Formula; System; Method; Remark; Result
amorphous In-Ga-Zn oxide (In:Ga:Zn = 1:2:1); "Ga atom (bonded to 5 O; 3.95 Å from the defect) at an O vacancy holding one H (charge +1; as H on metal; the missing O was bonded to 3 Ga; nearest metals Ga at 1.9 Å, Ga at 2.3 Å, Ga at 2.3 Å, Zn at 2.5 Å and Ga at 3.4 Å)"; DFT (r2SCAN); "such values missed their lab check; a learned potential made the glass"; "quadrupole coupling C_Q of ⁷¹Ga 20.2 MHz; field-gradient asymmetry η 0.70"
amorphous InGaZnO4; "Ga atom (bonded to 4 O; 3.81 Å from the defect) at an O vacancy holding two H (charge +2; as one H on metal and a hydroxyl; the missing O was bonded to 3 In and 1 Zn; nearest metals In at 2.0 Å, In at 2.3 Å, In at 2.4 Å, Zn at 2.4 Å and Zn at 3.0 Å)"; LAK on r2SCAN geometries; "such values missed their lab check; a learned potential made the glass"; quadrupole coupling C_Q of ⁷¹Ga -13.7 MHz
amorphous Ga2O3; "Ga atom (bonded to 4 O; 2.93 Å from the defect) at an O vacancy holding one H (charge +1; as H on metal; the missing O was bonded to 3 Ga; nearest metals Ga at 1.7 Å, Ga at 2.0 Å, Ga at 2.0 Å, Ga at 2.9 Å and Ga at 3.1 Å)"; LAK on r2SCAN geometries; "such values missed their lab check; a learned potential made the glass"; quadrupole coupling C_Q of ⁷¹Ga 26.8 MHz